{"compound": "Pb₃SnSe₄ (lead tin selenide)", "system": "(110) surface slab, roughly 12 Å in thickness, a {100} face of the cubic parent, outermost tin substituted with zinc", "method": "r2SCAN", "calculated smallest direct gap [eV]": 0.857}
{"compound": "monoclinic LiBeN (lithium beryllium nitride)", "space_group": "P2₁/c", "system": "(001) surface plane, film 7.1 angstroms in thickness", "method": "N12", "surface energy [J/m2]": 2.51}
{"compound": "AsRhTe", "system": "(001) surface slab, ca. 12 Å thick, outermost arsenic exchanged for phosphorus", "method": "HSE06", "calculated smallest direct gap [eV]": 0.584}
{"compound": "tetragonal intermetallic Mg₂TaPd₉", "space_group": "P4/mmm", "system": "neutral interstitial N atom, calculated in a cell of 24 atoms", "method": "r2SCAN+SOC", "density of states within about 0.4 eV of the Fermi level [states/eV per atom]": 0.530}
{"compound": "trigonal BaV₂F₆ (barium vanadium fluoride)", "space_group": "P3̄1m", "system": "(112̄0) surface plane, film 5.5 angstroms in thickness", "method": "HSE06", "remark": "not the ground state", "electron affinity [eV]": 1.85}
{"compound": "tetragonal intermetallic Zr₄AuAg", "space_group": "P4/mmm", "method": "PET-OMAD-S (machine-learned potential)", "lowest optical phonon at the zone centre (negative if imaginary) [cm⁻¹]": 58.53}
{"compound": "orthorhombic Sr₂ZrO₄ (strontium zirconium oxide)", "space_group": "Pbam", "method": "HSE06", "volume [Å³/atom]": 14.9}
{"compound": "(100)-oriented monoclinic intermetallic Ir₂Ni₈Zn surface", "space_group": "C2/m", "system": "film 12.2 angstroms in thickness", "method": "BEEF-vdW", "net moment [μB/atom]": 0.48}
{"compound": "(311)-oriented fluorite calcium difluoride surface", "system": "film 6.5 angstroms in thickness", "method": "HSE06", "ionization energy [eV]": 9.61, "experiment": "CaF2 (Fm-3m): ionisation energy 11.96 eV (printed as work function, Fermi energy plus half the gap)"}
{"compound": "rhombohedral PtNiPb₂O₆ (platinum nickel lead oxide)", "space_group": "R3", "system": "Fe at the Pb position (site 2 of 2), sublattice concentration 1/6", "method": "BEEF-vdW", "remark": "not the ground state", "density of states within about 0.4 eV of the Fermi level [states/eV per atom]": 0.344, "spin polarisation near the Fermi level [%]": -21.73, "net spin moment of the cell [μB]": 10.21, "largest spin moment on one atom [μB]": 3.875}
{"compound": "monoclinic C₄SiV₁₆", "space_group": "C2/m", "system": "neutral vanadium vacancy (site 2 of 6), 42-atom cell, chemical potentials of the pure elements", "method": "r2SCAN", "defect formation energy [eV]": 4.45}
{"compound": "orthorhombic AsIn₇P₆", "space_group": "Imm2", "system": "S at the P position (site 3 of 3), sublattice concentration 1/12", "method": "AM05", "remark": "doubtful: it includes the strain energy of another functional's geometry", "substitution energy [eV]": 0.13}
{"compound": "monoclinic Y₃Sc₂InN₆ (yttrium scandium indium nitride)", "space_group": "P2/m", "method": "HSE06", "calculated widest gap near the Fermi level [eV]": 1.458, "calculated gap between filled and empty levels [eV]": 1.458}
{"compound": "AgHg2AlSe4", "space_group": "I-42m", "system": "(100) surface, 9.0 Å film", "method": "HSE06", "surface energy [J/m2]": 0.28}
{"compound": "orthorhombic C₂HfN₂Zr₃", "space_group": "Pmm2", "system": "Ti at the Zr position (site 3 of 3), sublattice concentration 1/12", "method": "r2SCAN+SOC", "density of states within about 0.4 eV of the Fermi level [states/eV per atom]": 0.231}
{"compound": "WC-type tantalum(III) nitride", "system": "Rh at the Ta position, sublattice concentration 1/18", "method": "r2SCAN", "substitution energy [eV]": 3.86}
{"compound": "o-hafnium(IV) oxide", "space_group": "Pca2₁", "system": "H at the O position (4-fold site), 6.25% H doping", "method": "BEEF-vdW", "calculated widest gap near the Fermi level [eV]": 3.204, "calculated gap between filled and empty levels [eV]": 0.378, "experiment": "undoped HfO2 (monoclinic, P21/c): band gap 5.7 eV"}
{"compound": "In4Ga2AsSb5", "space_group": "P3m1", "system": "Hg substituting for In (site 2 of 4), 1 in 12", "method": "r2SCAN+rVV10", "remark": "doubtful", "net spin moment of the cell [μB]": 0.111, "largest spin moment on one atom [μB]": 0.012}
{"compound": "hexagonal W₄MoC₅ (tungsten molybdenum carbide)", "space_group": "P6̄m2", "method": "HSE06", "elastic constant C33 [GPa]": 1047, "elastic constant C44 [GPa]": 333.3, "Poisson's ratio (Hill average)": 0.205}
{"compound": "trigonal intermetallic Ag₃In₄Sn", "space_group": "P3m1", "system": "Ga at the In position (next to 3 Ag and 9 In), sublattice concentration 1/16", "method": "PBEsol", "substitution energy [eV]": 0.03}
{"compound": "orthorhombic PtSbSe", "space_group": "Pmn2₁", "method": "r2SCAN+SOC", "remark": "doubtful: it includes the strain energy of another functional's geometry", "energy of formation [eV/atom]": -0.43}
{"compound": "(010)-oriented orthorhombic CHf₂N₂Zr surface", "space_group": "Immm", "system": "film 11.4 angstroms in thickness", "method": "PBEsol", "density of states within about 0.2 eV of the Fermi level [states/eV per atom]": 0.276}
{"compound": "trigonal caesium hexafluoroplatinate(IV) (Cs₂PtF₆)", "space_group": "P3̄m1", "system": "(112̄0) surface plane, film 9.3 angstroms in thickness", "method": "HSE06", "calculated smallest direct gap [eV]": 4.446}
{"compound": "orthorhombic BaCaCdSb₂ (barium calcium cadmium antimonide)", "space_group": "Cmc2₁", "system": "neutral Sb-on-Cd antisite, calculated in a cell of 30 atoms", "method": "LDA", "remark": "doubtful: the moment doesn't fit the electron count, so bands are partly filled on this k-mesh", "calculated gap between filled and empty levels [eV]": 0.000}
{"compound": "(100)-oriented tetragonal intermetallic MgSc₂Au₂ surface", "space_group": "P4/mbm", "system": "film 19.1 angstroms in thickness", "method": "PBEsol", "work function [eV]": 3.60}
{"compound": "trigonal F₂SiTi₂", "space_group": "P3̄m1", "method": "PBEsol+DMFT", "calculated band gap [eV]": 0.00}
{"compound": "monoclinic GeS₄Se₆Sn₄", "space_group": "Cm", "system": "isolated sheet, 2 monolayers", "method": "HISS", "ionization energy [eV]": 6.87}
{"compound": "orthorhombic InGa₄N₅ (indium gallium nitride)", "space_group": "Imm2", "system": "C at the N position (next to 2 Ga and 2 In), sublattice concentration 1/15", "method": "HSE06", "substitution energy [eV]": 3.32}
{"compound": "tetragonal intermetallic MgZr", "space_group": "P4/nmm", "method": "LDA", "calculated band gap [eV]": 0.00}
{"compound": "tetragonal intermetallic HfRh₆Ga", "space_group": "P4/mmm", "system": "neutral Rh-on-Hf antisite, 32-atom cell, chemical potentials of the pure elements", "method": "PBEsol", "defect formation energy [eV]": 3.05}
{"compound": "monoclinic Pt₂Se₄Te₂V", "space_group": "C2/m", "system": "S at the Te position, sublattice concentration 1/6", "method": "optB88-vdW", "remark": "doubtful: it includes the strain energy of another functional's geometry", "substitution energy [eV]": -1.12}
{"compound": "hexagonal intermetallic SrPd₂Ga₃", "space_group": "P6/mmm", "method": "HSE06", "density of states within about 0.4 eV of the Fermi level [states/eV per atom]": 0.429}